Task: estimate the DFT-r2SCAN result for HfZr2N2 (space group Immm).
Answer: density 8.966 g/cm³, mean distance to the nearest neighbour 2.256 Å, lattice constant a 3.239 Å, lattice constant b 4.532 Å, lattice constant c 9.813 Å and mean distance from the Zr site to its 4 nearest neighbours 2.270 Å

Task: estimate the DFT-PBEsol result for LaSeH (space group No. 187).
Answer: volume 19.1 Å³/atom

Q: What does WC give for the barium lead scandium oxide BaPb2Sc4O9 (space group No. 166)?
A: The mean electron mass is 0.35 m_e.

Task: estimate the PET-OMAD-S+D3(BJ) (machine-learned potential) result for K2MgI4 (space group Cmmm).
Answer: volume 41.5 Å³/atom